monoclinic C8H2F4Se4 [No. 12], at 4.5 GPa by r2SCAN+D4 (remark: doubtful) => hole mass (harmonic mean over directions) 2.953 m_e
orthorhombic AgCsO2 [No. 47] by HSE12 (remark: doubtful) => hole mass (harmonic mean over directions) 1.933 m_e
monoclinic ZrO2 [No. 14], shear strain of +4.5% between the [100] and [010] directions by r²SCAN (remark: doubtful) => hole mass (harmonic mean over directions) 2.711 m_e
tetragonal Mg2SnPb2Se5 [No. 107] by N12 => hole mass (harmonic mean over directions) 0.221 m_e
tetragonal InB4N5 [No. 82] by GGA-PBEsol => hole mass (harmonic mean over directions) 0.988 m_e, shear modulus (Hill average) 218.2 GPa, Young's modulus (Hill average) 528.3 GPa, elastic constant C11 563.8 GPa, elastic constant C12 145.7 GPa
TiSeO5 [C2/c] by GGA-PBEsol => hole mass (harmonic mean over directions) 1.595 m_e
C10H4Br2N4S4 [P21/c], at 2 GPa by r2SCAN+D3(BJ) => hole mass (harmonic mean over directions) 1.057 m_e
LaSn2TaO6 [Fm-3m] by vdW-DF-C09 => hole mass (harmonic mean over directions) 0.447 m_e
monoclinic PtZrS4 [No. 10], uniaxial strain ∥ [001]: +1%, transverse dimensions constant by optB88-vdW (remark: doubtful) => hole mass (harmonic mean over directions) 0.992 m_e
tetragonal Ga2InSc2N5 [No. 107] by SOGGA11 => hole mass (harmonic mean over directions) 0.681 m_e, median energy of the optical transitions 5.668 eV
hexagonal Bi2Si3O9 [No. 176], at 8 GPa by GGA-PBEsol => hole mass (harmonic mean over directions) 1.247 m_e
orthorhombic Si2N2O [No. 36], shear strain of +1.2% between the [100] and [010] directions by r²SCAN => hole mass (harmonic mean over directions) 2.393 m_e, energy relative to the unstrained cell 0.432 meV/atom, shear stress 0.955 GPa
triclinic C12H4N2Te2 [No. 2] by SG4 (remark: doubtful) => hole mass (harmonic mean over directions) 3.159 m_e
rhombohedral TlLaSe2 [No. 166] by GGA-PBEsol => hole mass (harmonic mean over directions) 0.314 m_e, shear modulus (Hill average) 20.98 GPa, Young's modulus (Hill average) 53.67 GPa, elastic constant C11 70.43 GPa, elastic constant C12 23.26 GPa
tetragonal TiCa2O4 [No. 91], uniaxial strain ∥ [001]: +1.5%, transverse dimensions constant by GGA-PBEsol => hole mass (harmonic mean over directions) 1.990 m_e, energy relative to the unstrained cell 0.809 meV/atom, uniaxial stress, positive in tension 1.732 GPa
triclinic C4Cl4S3 [No. 2], at 1 GPa by EV93 => hole mass (harmonic mean over directions) 3.839 m_e
monoclinic VMgSbO6 [No. 8] by HSE (remark: doubtful) => hole mass (harmonic mean over directions) 4.765 m_e
orthorhombic LiNa3Se4 [No. 38] by vdW-DF3-opt2 => hole mass (harmonic mean over directions) 1.907 m_e
Ge2N2O [Cmc21], -1% uniaxial strain along [010] by LDA => hole mass (harmonic mean over directions) 2.183 m_e, energy relative to the unstrained cell 0.594 meV/atom, uniaxial stress, positive in tension -1.432 GPa
Cs2BaF4 [I4/mmm] by r2SCAN+D4 (remark: doubtful) => hole mass (harmonic mean over directions) 4.510 m_e
PdHgF6 [R-3] by TASK (remark: doubtful) => hole mass (harmonic mean over directions) 3.097 m_e
monoclinic Ba2N6IBr [No. 6] by vdW-DF2 (remark: doubtful) => hole mass (harmonic mean over directions) 1.186 m_e
trigonal Cu2ScLaO4 [No. 164] by GAM (remark: doubtful) => hole mass (harmonic mean over directions) 1.718 m_e
rhombohedral AlScYLaO6 [No. 146], uniaxial strain ∥ [11-20]: -1.5%, transverse dimensions constant by LDA (remark: doubtful) => hole mass (harmonic mean over directions) 1.811 m_e
SrPbZn2O2S2 [P3m1] by vdW-DF3-opt2 (remark: doubtful) => hole mass (harmonic mean over directions) 1.394 m_e
trigonal H2Ca2O3 [No. 164] by r2SCAN+rVV10 (remark: doubtful) => hole mass (harmonic mean over directions) 1.465 m_e
rhombohedral PbSrCl6 [No. 166] by LDA (remark: doubtful) => hole mass (harmonic mean over directions) 2.896 m_e
MgZnO2 [C2/m] by r²SCAN => hole mass (harmonic mean over directions) 1.067 m_e
InGaMgO4 [R3m], +0.8% biaxial strain in the (0001) plane by LDA (remark: doubtful) => hole mass (harmonic mean over directions) 2.474 m_e
C6H2F2N2O [P212121] by HSE06+D3(BJ) (remark: doubtful) => hole mass (harmonic mean over directions) 6.803 m_e
AlBiO3 [C2/m], on the lattice of ScBiO3 by N12 => hole mass (harmonic mean over directions) 1.898 m_e
MgHg2ZnTe4 [Pmm2], -2% uniaxial strain along [001] by GGA-PBEsol => hole mass (harmonic mean over directions) 0.089 m_e, energy relative to the unstrained cell 1.002 meV/atom, uniaxial stress, positive in tension -0.476 GPa